Computed values

crystal, space group, case, method, remark, result
GaRh3(100) surface, No. 59, 6.6 Å thick, r2SCAN, -, N(E) within ~0.2 eV of E_F 1.125 states/eV per atom
Sn8Co(10-10) surface, No. 189, 20.8 Å thick, vdW-DF3-opt1, doubtful: it includes the strain energy of another functional's geometry, surface energy 0.43 J/m²
PdBaSi, No. 198, -, vdW-DF3-opt1, -, N(E) within ~0.4 eV of E_F 0.346 states/eV per atom
Be4SiGe3P2Sb2As4, P1, -, MACE-MPA-0 (machine-learned potential), -, mean atomic volume 20.5 Å³ per atom
L10 VIr, P4/mmm, "Mo substituting for V, 1 in 16", r2SCAN+SOC, doubtful: it includes the strain energy of another functional's geometry, substitutional energy 0.53 eV
Al2AgCo2, No. 160, "Al_Ag⁰ center, supercell of 35 atoms", r2SCAN, -, N(E) within ~0.4 eV of E_F 0.526 states/eV per atom; spin polarization near E_F -37.88 %; cell spin magnetic moment 20.14 μB; highest spin moment of any atom 1.699 μB
HfCrCo, Amm2, "Mn substituting for Co (next to 2 Co, 4 Cr and 6 Hf), 1 in 12", PET-OMat-S (machine-learned potential), -, substitutional energy 0.11 eV
AgNi2Zr2, No. 127, -, SevenNet-l3i5 (machine-learned potential), -, Voigt–Reuss–Hill shear modulus 40.66 GPa; isotropic Young's modulus in the Voigt–Reuss–Hill (VRH) scheme 111.0 GPa; stiffness matrix element C11 188.1 GPa; stiffness matrix element C12 118.1 GPa; stiffness matrix element C13 112.3 GPa; stiffness matrix element C33 173.3 GPa
tantalum monoarsenide (TaAs), No. 194, "(10-10) face, 17.3 Å thick", LDA, doubtful: it includes the strain energy of another functional's geometry, surface energy 1.85 J/m²
Al8C3N4, No. 166, "Br_C center (4-fold site), site fraction 1/9", PBEsol, -, N(E) within ~0.4 eV of E_F 0.150 states/eV per atom
Ag3SiTe4, Pmn21, "neutral Si vacancy, 32-atom cell", r2SCAN, -, N(E) within ~0.4 eV of E_F 0.482 states/eV per atom
HfCuNS, No. 166, "O_S center, site fraction 1/8", LDA, -, calculated maximum gap around the Fermi energy 0.745 eV; calculated ε(lowest unoccupied) − ε(highest occupied) 0.745 eV
Sn2Al3CoSc3, No. 157, "Cd_Al center, site fraction 1/9", r2SCAN, -, lattice parameter a 6.995 Å; lattice parameter c 4.079 Å; average distance from the dopant site to its 10 nearest neighbors 2.900 Å; change in average atomic volume 1.206 %
wurtzite gallium monophosphide, -, "Ni_Ga center, site fraction 1/18", PBEsol, doubtful, substitutional energy 1.42 eV
NbTi2Mg, No. 123, "vanadium-for-titanium substitution, site fraction 1/16", r2SCAN, -, substitutional energy 0.27 eV
Rh4Co, I4/m, "(110) surface, 12.5 Å film", SevenNet-0 (machine-learned potential), -, surface energy 2.06 J/m²